Computed values

Q: What does GGA-PBEsol give for ZnGeO2 (space group Cmc21)?
A: The hole eff. mass (directional harmonic avg.) is 0.668 m0.